First-principles data

Q: What does LDA give for SnGe3Si6 in Imm2?
A: The atomic volume is 21.3 A^3/atom.

Task: estimate the r2SCAN+rVV10 result for tantalum niobium cobalt germanide (Ta3NbCo4Ge4) in P-43m (+0.5% [110] uniaxial strain).
Answer: atomic volume 15.1 A^3/atom